{"compound": "Si: the Si(001) surface with 1 Cl, 1 P, 1 Si and 2 H added, structure 19bfd8", "method": "PBEsol", "energy relative to the starting structure [eV]": -0.29}
{"compound": "HfO2: the (−111) surface of monoclinic HfO2 with 1 C, 1 O and 2 H added, structure 25d48f", "method": "PBEsol", "energy relative to the starting structure [eV]": -1.41}
{"compound": "TiN: the TiN(001) surface with 1 Al and 2 H added, structure 5fe7a7", "method": "PBEsol", "energy relative to the starting structure [eV]": -6.77}
{"compound": "MoS2: monolayer MoS2 with 2 C and 2 H added, and 2 S removed, structure 7c1d44", "method": "PBEsol", "energy relative to the starting structure [eV]": -0.40}
{"compound": "SiC: 4H-SiC with 3 C removed, structure d814e1", "method": "r2SCAN meta-GGA", "energy relative to the starting structure [eV]": -0.42}
{"compound": "BN: monolayer hexagonal BN with 2 N removed, structure 1198d6", "method": "PBEsol", "energy relative to the starting structure [eV]": -3.37}
{"compound": "GaN: GaN with 3 N removed, in charge state +2, structure bcbd36", "method": "PBEsol", "energy relative to the starting structure [eV]": -0.21}